## Al4CaBaO8 (Pm), biaxially strained by -2.25% in the (100) plane, cell otherwise fixed
HSE12 results
computed smallest direct gap: 6.807 eV
median energy of the optical transitions: 14.79 eV

## α-CF4 (C2/c), at 1 GPa
HSE06+D3 results
computed smallest direct gap: 12.16 eV

## Lu3Ta2N5O2 (I4/mmm)
DFT-r2SCAN results
computed smallest direct gap: 0.825 eV

## Hg2CdTe3 (Cmc2_1)
DFT-HSE06 results
computed smallest direct gap: 0.476 eV

## LaIn2BiSe4 (P2/m)
DFT-HSE06 results
computed smallest direct gap: 0.919 eV
median energy of the optical transitions: 3.255 eV

## CuKSe (P4/nmm)
WC results
computed smallest direct gap: 0.394 eV

## SnPb4S4Te (I4mm)
HSEsol results
computed smallest direct gap: 0.851 eV

## Rb3CsP2I10 (Pmm2)
DD-PBE0 results
computed smallest direct gap: 3.258 eV